Simulation summary

r2SCAN+rVV10 predicts that the reaction O-H* + Ta(NtBu)(NEtMe)3 → O-Ta(NtBu)(NEtMe)2* + HNEtMe (first ligand exchange) on low-cristobalite SiO₂(101) carrying 4.9 single (Q³) SiOH groups per 100 Å² (in-plane supercell area of 1.63 nm²) (remark: not checked against measurements) has an energy of adsorption of the unreacted species (exothermic taken as negative) of -1.20 eV, an overall reaction energy ΔE (isolated reactants → isolated products) of -1.45 eV, a net energy change from isolated reactants to isolated products at the most favorable site examined of -1.67 eV, an energy change on going from infinitely separated reactants to surface-bound products, before any desorb of -1.94 eV and a desorption energy of the gaseous byproduct of 0.49 eV.
HSE06-D3(BJ)//r2SCAN+rVV10 predicts that the etch step Cl2(g) → Cl (held as an anion, near the surface but with no covalent bond to it) + Cl (on 1 Se) (Cl2 breaking its Cl-Cl bond) on monolayer WSe2 (simulation cell of 1.51 nm²) (remark: not checked against measurements) has an adsorption energy of the pre-reaction complex (negative if exothermic) of -0.34 eV and a reaction energy from separated reactants to product of 0.78 eV.
HSE06-D3(BJ)//r2SCAN+rVV10 with a ωB97M-V cluster correction predicts that the etch step (*Ge)(*GeH)2GeH + NH3(g) → (*GeH)2GeH(NH2) + *GeH (NH3 breaking the Ge-Ge back bond) on H-terminated Ge(110) (one H per surface Ge atom) (simulation cell of 1.36 nm²) (remark: not checked against measurements) has an adsorption energy of the pre-reaction complex (negative if exothermic) of -0.14 eV and a reaction energy from separated reactants to product of 0.85 eV.
r2SCAN+rVV10 predicts that the etch step NF3(g) → 2 F (each on 2 Ni) + NF (on 4 Ni) (NF3 breaking its N-F bond) on pristine Ni(100) surface (surface area of 0.96 nm² per cell) (remark: not checked against measurements) has an adsorption energy of the unreacted molecule (negative = exothermic) of -0.65 eV and a reaction energy from the separated reactants to the product of -7.24 eV.
r2SCAN+rVV10 predicts that the ligand transfer F* + Sn(acac)2 → acac* + SnF(acac), which hands acac to a top Ga atom (originally bonded to 5 F) on glassy GaF₃ (surface area of 1.39 nm² per cell) (remark: not checked against measurements; one site of one small amorphous model) has an adsorption energy of the unreacted molecule (negative = exothermic) of -1.74 eV, an overall reaction energy, separated reactants to separated products of -1.18 eV, an E(adsorbed products) − E(separated reactants) of -2.31 eV and a desorption energy of the product molecule of 1.13 eV.
rev-vdW-DF2//r2SCAN+rVV10 predicts that the reaction SiH(NMe2)3 → SiH(NMe2)2* + NMe2* (dissociative adsorption) on bare m-ZrO₂(-111) (in-plane supercell area of 1.33 nm²) (remark: not checked against measurements) has an energy of adsorption of the unreacted species (exothermic taken as negative) of -1.54 eV, a reaction energy relative to the separated reactants of -1.66 eV and a reaction energy from the separated reactants to the product, at the best site found of -2.07 eV.
r2SCAN+rVV10 gives the ligand transfer O* + COF2 → O-COF* + F*, which hands F to a top Sn atom (originally bonded to 5 O) on adsorbate-free rutile-type SnO₂(110) (surface area of 1.29 nm² per cell) (remark: not checked against measurements; sensitive to the slab's thickness) an adsorption energy of the unreacted molecule (negative = exothermic) of -1.73 eV and a reaction energy from the separated reactants to the product of -2.64 eV.
HSE06-D3(BJ)//r2SCAN+rVV10 predicts that the ligand transfer F* + Al(C2H5)3 → C2H5* + AlF(C2H5)2, which hands C2H5 to a top In atom (originally bonded to 3 O and 3 F) on fluorine-terminated bixbyite-type In₂O₃(111) with a F surface density of 3.4 nm⁻² (surface area of 1.78 nm² per cell) (remark: not checked against measurements; the reagent may bind far more strongly at the surface's O) has an adsorption energy of the unreacted molecule (negative = exothermic) of -2.00 eV.
RPBE//r2SCAN+rVV10 gives the reaction CoCp(CO)2 → Co(C5H5)(CO)* + CO (neutral ligand's displacement) on hydroxylated α-Al2O3(0001), with 15.3 bridging OH per nm² (1.37 nm² cell) (remark: not checked against measurements) a precursor-state adsorption energy before reaction (negative = bound) of 0.24 eV, a reaction energy ΔE, separated reactants → separated products of 2.09 eV, a reaction energy excluding product desorption (separated reactants to adsorbed products) of 2.19 eV and a desorption energy E_des (gaseous product) of -0.11 eV.
HSE06-D3(BJ)//r2SCAN+rVV10 predicts that the etch step *InCl2 + Cl2(g) → *InCl2-Cl + Cl (on 1 As) (Cl2 splitting its Cl-Cl bond; once the site has reacted with 2 Cl2) on bare InAs(110) surface (surface area of 1.57 nm² per cell) (remark: not checked against measurements) has an adsorption energy of the unreacted molecule (negative = exothermic) of -0.48 eV and a ΔE_rxn for the same dissociation from isolated reactants to the lowest-energy product located (not necessarily the bonding shown in the equation) of -2.61 eV.
r2SCAN+rVV10 gives the reaction O-H* + TiCl4 → O-TiCl3* + HCl (first ligand exchange) on HfO₂ (amorphous, OH coverage 6.7 nm⁻²) (in-plane supercell area of 1.19 nm²) (remark: not checked against measurements; one patch of a glass that a learned potential made) an energy of adsorption of the unreacted species (exothermic taken as negative) of -2.14 eV, an overall reaction energy ΔE (isolated reactants → isolated products) of -0.75 eV and a net energy change from isolated reactants to isolated products at the most favorable site examined of -1.48 eV.
rev-vdW-DF2//r2SCAN+rVV10 predicts that the ligand transfer F* + AlCl3 → Cl* + AlFCl2, which hands Cl to a top Zn atom (originally bonded to 5 F) on ZnF₂ (110) (surface area of 1.65 nm² per cell) (remark: not checked against measurements) has an adsorption energy of the unreacted molecule (negative = exothermic) of -2.40 eV and an overall reaction energy, separated reactants to separated products of -0.53 eV.
RPBE//r2SCAN+rVV10 predicts that the etch step PF3(g) → F (on 3 Y) + PF2 (on 1 O and 1 Y) (PF3 breaking its P-F bond) on bare bixbyite Y2O3(111) (1.94 nm² cell) (remark: not checked against measurements; the adsorbed state is a chemically bound adduct; the path starts from an adduct) has an adsorption energy of the pre-reaction complex (negative if exothermic) of -0.39 eV.
HSE06-D3(BJ)//r2SCAN+rVV10 with a ωB97M-V cluster correction gives the reaction Si-H* + Zr(MeCp)2Me(OMe) → Si-Zr(MeCp)2(OMe)* + CH4 (ligand exchange on a hydrogen-ended surface) on H-terminated Si(100)-(2×1) with one H per dimer atom (in-plane supercell area of 1.18 nm²) (remark: not checked against measurements) an energy of adsorption of the unreacted species (exothermic taken as negative) of -0.79 eV, an overall reaction energy ΔE (isolated reactants → isolated products) of -0.94 eV, an energy change on going from infinitely separated reactants to surface-bound products, before any desorb of -1.09 eV and a desorption energy of the gaseous byproduct of 0.15 eV.
RPBE//r2SCAN+rVV10 gives the ligand transfer O* + WOF4 → O-WOF3* + F*, which hands F to a top Zn atom (originally bonded to 3 O) on clean w-ZnO(10-10) (surface area of 1.34 nm² per cell) (remark: not checked against measurements) an adsorption energy of the unreacted molecule (negative = exothermic) of -1.06 eV, a reaction energy from the separated reactants to the product of -0.83 eV and a reaction energy from the separated reactants to the product, at the best site found of -0.87 eV.
r2SCAN+rVV10 predicts that the etch step CF4(g) → CF3 (on 3 Ti) + F (on 3 Ti) (CF4 breaking its C-F bond) on unpassivated TiN(111) terminated by Ti (surface area of 0.93 nm² per cell) (remark: not checked against measurements; r2SCAN+rVV10's magnetism here may be an artefact) has an adsorption energy of the unreacted molecule (negative = exothermic) of -0.16 eV and a reaction energy from the separated reactants to the product of -3.85 eV.
HSE06-D3(BJ)//r2SCAN+rVV10 predicts that the reaction CH3Cl(g) → CH3* + Cl* (dissociative adsorption) at the two atoms of one dimer (bare Si and bare Si) on 3C-SiC(001)-2×1, otherwise covered with H (A = 1.52 nm² per surface cell) (remark: not checked against measurements) has a precursor-state adsorption energy before reaction (negative = bound) of -0.85 eV and a reaction energy relative to the separated reactants of -4.80 eV.
rev-vdW-DF2//r2SCAN+rVV10 predicts that the ligand transfer F* + SiCl4 → Cl* + SiFCl3, which hands Cl to the added Zr atom (originally bonded to 6 F; already with 1 Cl in place of as many F) on β-ZrF4(100) with one added ZrF4 unit (1.54 nm² cell) (remark: not checked against measurements) has an adsorption energy of the unreacted molecule (negative = exothermic) of -0.38 eV, an overall reaction energy, separated reactants to separated products of 0.02 eV, an E(adsorbed products) − E(separated reactants) of -0.42 eV, a desorption energy of the product molecule of 0.44 eV and a ΔE_r between separated reactants and separated products, surface in its lowest-lying structure found of -0.18 eV.
rev-vdW-DF2//r2SCAN+rVV10 predicts that the reaction N-H* + SiMe2(OMe)2 → N-SiMe2(OMe)* + MeOH (first ligand exchange) on β-Si₃N₄(0001) slab with 6.0 NH₂ and 6.0 NH surface sites per nm² (in-plane supercell area of 1.50 nm²) (remark: not checked against measurements) has an energy of adsorption of the unreacted species (exothermic taken as negative) of -0.53 eV, an overall reaction energy ΔE (isolated reactants → isolated products) of 0.12 eV, an energy change on going from infinitely separated reactants to surface-bound products, before any desorb of -0.29 eV and a desorption energy of the gaseous byproduct of 0.41 eV.
RPBE//r2SCAN+rVV10 predicts that the ligand transfer F* + In(CH3)3 → CH3* + InF(CH3)2, which hands CH3 to a top Sc atom (originally bonded to 5 F) on five-coordinate site of ScF₃(100) (surface area of 1.62 nm² per cell) (remark: not checked against measurements) has an adsorption energy of the unreacted molecule (negative = exothermic) of -0.10 eV and a ΔE_r between separated reactants and separated products, surface in its lowest-lying structure found of 2.07 eV.
r2SCAN+rVV10 gives the reaction H2S → SH* + H* (dissociative adsorption) on bare InP(110) surface (A = 1.47 nm² per surface cell) (remark: not checked against measurements) a precursor-state adsorption energy before reaction (negative = bound) of -0.89 eV and a reaction energy relative to the separated reactants of -1.16 eV.
RPBE//r2SCAN+rVV10 gives the reaction Si2H6(g) + H* → Si2H5* + H2(g) (exchange with a surface group; the molecule's Si atom gives one of its own H atoms to the leaving group, and takes the surface's) at a surface Sn atom next to Ge on Ge(001) surface with a 2×1 surface unit cell and H termination (A = 2.56 nm² per surface cell) (remark: not checked against measurements) a precursor-state adsorption energy before reaction (negative = bound) of 0.34 eV, a reaction energy ΔE, separated reactants → separated products of -0.11 eV, a reaction energy excluding product desorption (separated reactants to adsorbed products) of -0.05 eV and a desorption energy E_des (gaseous product) of -0.06 eV.
rev-vdW-DF2//r2SCAN+rVV10 predicts that the ligand transfer F* + SiCl2(CH3)2 → Cl* + SiFCl(CH3)2, which hands Cl to a top Hf atom (originally bonded to 6 F) on HfF₄ (-111) (surface area of 1.78 nm² per cell) (remark: not checked against measurements) has an adsorption energy of the unreacted molecule (negative = exothermic) of -0.39 eV, an overall reaction energy, separated reactants to separated products of -0.20 eV, an E(adsorbed products) − E(separated reactants) of -0.27 eV and a desorption energy of the product molecule of 0.07 eV.
HSE06-D3(BJ)//r2SCAN+rVV10 predicts that the etch step F2(g) → F (on a further Ge) + F (on its neighbour Si and the site's own Ge), with the surface's Si-Ge (the named bond) parted (the first reaction of F2 near the Ge-Si back bond of (*Si)2(*SiF)GeF) on F-terminated Si₀.₅Ge₀.₅(100)-(2×1) surface with one F per dimer atom (near the site: one Si atom starts bonded to Si at 2.35, Ge at 2.39, Ge at 2.40, Ge at 2.40 Å, 1.22 nm² cell) (remark: not checked against measurements; one random arrangement of the alloy) has an adsorption energy of the unreacted molecule (negative = exothermic) of -0.04 eV and a reaction energy from the separated reactants to the product of -4.69 eV.
r2SCAN+rVV10 predicts that the reaction SiCl4 → SiCl3* + Cl* (dissociative adsorption) on bare Ir(111) surface (A = 1.02 nm² per surface cell) (remark: not checked against measurements) has a precursor-state adsorption energy before reaction (negative = bound) of -1.07 eV, a reaction energy relative to the separated reactants of -2.06 eV and a reaction energy at the most stable site found, from separated reactants to product of -2.13 eV.
HSE06-D3(BJ)//r2SCAN+rVV10 predicts that the ligand transfer F* + TiCl4 → Cl* + TiFCl3, which hands Cl to a top Al atom (originally bonded to 5 F) on glassy AlF₃ (surface area of 1.39 nm² per cell) (remark: not checked against measurements; one site of one small amorphous model) has an adsorption energy of the unreacted molecule (negative = exothermic) of -0.85 eV, an overall reaction energy, separated reactants to separated products of 0.09 eV, an E(adsorbed products) − E(separated reactants) of -0.88 eV and a desorption energy of the product molecule of 0.97 eV.
RPBE//r2SCAN+rVV10 predicts that the reaction W(CO)6 → W(CO)5* + CO* (dissociative adsorption) on bare Nb(110) surface (A = 1.23 nm² per surface cell) (remark: not checked against measurements) has a precursor-state adsorption energy before reaction (negative = bound) of -3.95 eV.
RPBE//r2SCAN+rVV10 predicts that the reaction B(CH3)3(g) → B(CH3)2* + CH3* (dissociative adsorption) at the two atoms of one dimer (bare C and bare C) on otherwise H-covered diamond(001)-2×1 (1.01 nm² cell) (remark: not checked against measurements) has a precursor-state adsorption energy before reaction (negative = bound) of 0.27 eV and a reaction energy relative to the separated reactants of -0.65 eV.
RPBE//r2SCAN+rVV10 predicts that the reaction As(CH3)3(g) → As(CH3)2* + CH3* (dissociative adsorption) at the two atoms of one dimer (bare As and bare As) on clean (001) surface of GaAs in the c(4×4)β structure (dimer in the middle position of its block, in-plane cell area 1.28 nm²) (remark: not checked against measurements) has a precursor-state adsorption energy before reaction (negative = bound) of 0.27 eV and a reaction energy at the most stable site found, from separated reactants to product of 0.50 eV.
HSE06-D3(BJ)//r2SCAN+rVV10 predicts that the reaction Zn(C2H5)2(g) → ZnC2H5* + C2H5* (dissociative adsorption; ZnC2H5 goes to the Sb atom and C2H5 to the Ga atom) at two bonded surface atoms (bare Ga and bare Sb) on clean GaSb (110) facet (A = 1.58 nm² per surface cell) (remark: not checked against measurements) has a precursor-state adsorption energy before reaction (negative = bound) of -1.03 eV and a reaction energy relative to the separated reactants of -1.63 eV.
ωB97M-V//r2SCAN+rVV10 gives the reaction O-SnI3* + H2O → O-SnI2(OH)* + HI (co-reactant's ligand exchange; following O-H* + SnI4 → O-SnI3* + HI; the grafted Sn is bonded to one O and two OH of the surface) on hydroxylated β-Ga₂O₃(010) surface (5.8 terminal OH nm⁻², 5.8 bridging OH nm⁻²) (A = 1.37 nm² per surface cell) (remark: not checked against measurements) a precursor-state adsorption energy before reaction (negative = bound) of -0.88 eV, a reaction energy ΔE, separated reactants → separated products of 0.68 eV and a reaction energy for the lowest-energy site found, between separated reactants and separated products of 0.43 eV.